Simulation summary

We ran PBEsol on Sr4PbS5 (space group I4/m, no. 87) (remark: doubtful) and found that its conduction-band effective mass is 0.45 m₀.
We ran r²SCAN on ordered SrSe1.5S1.5 (space group P1, no. 1) and found that its hole eff. mass (directional harmonic avg.) is 0.802 m₀, its highest zone-center phonon frequency of the computed cell is 374.2 cm^-1 and its excess enthalpy over a mechanical mixture of Pc SrSe3 and Pc SrS3 is 1.668 meV per atom.
We ran r²SCAN on Li2PbGeS3Se (space group Cm) (+2% biaxial strain in the (010) plane) and found that its lowest optical-branch frequency at the BZ center (negative for an imaginary mode) is 15.81 cm^-1, its mean electronic dielectric constant ε∞ is 6.705 and its polarization-averaged long-wavelength refractive index is 2.590.
We ran HSE06 on VBiO5 (space group C2/c, no. 15) (ε_biax = -0.75% in the (001) plane) and found that its calculated Eg^dir is 2.313 eV.
We ran r2SCAN+rVV10 on Cr3Bi2 (space group R-3m) and found that its formation enthalpy is 0.61 eV atom⁻¹.
We ran HSE06 on GaAlAsSb (space group P3m1, no. 156) (remark: doubtful: it includes the strain energy of another functional's geometry) and found that its formation enthalpy is -0.37 eV atom⁻¹.
We ran HSE06 on Mg4Sb2O (space group I4/mmm, no. 139) and found that its lowest optical-branch frequency at the BZ center (negative for an imaginary mode) is 90.12 cm^-1.
When SC16 aluminum arsenide is calculated with PBEsol, the lowest optical-branch frequency at the BZ center (negative for an imaginary mode) is 80.63 cm^-1.
We ran PBEsol on Co3Si (space group Pm-3m, no. 221) and found that its net magnetic moment μ is 0.29 μB per atom.
We ran r²SCAN on ordered Cd0.6Zn0.4Te (space group I-4m2, no. 119) and found that its hole eff. mass (directional harmonic avg.) is 0.220 m₀.
When α-silver gallium oxide is calculated with HSE06, the calculated Eg^dir is 3.493 eV. In experiments on AgGaO2 (β, Pna21), the band gap is 2.1 eV.
When Mg2NbO3 (space group C2/m, no. 12) is calculated with PET-OMat-S (machine-learned potential), the average volume per atom is 10.4 A^3/atom.
When CsHSe (space group Ama2, no. 40) is calculated with r²SCAN, the average volume per atom is 33.7 A^3/atom.
We ran PBEsol on RbCa2BO3Br2 (space group R32) and found that its second-order elastic constant C33 is 23.52 GPa, its second-order elastic constant C44 is 1.67 GPa and its isotropic Poisson ratio (VRH) is 0.389.
When BaAlGeF (space group P4/nmm, no. 129) is calculated with r²SCAN, the average volume per atom is 22.1 A^3/atom.
We ran optB86b-vdW on Ti3NbMoAl3 (space group P4mm, no. 99) and found that its density of states within about 0.2 eV of the Fermi energy is 1.169 states/eV per atom.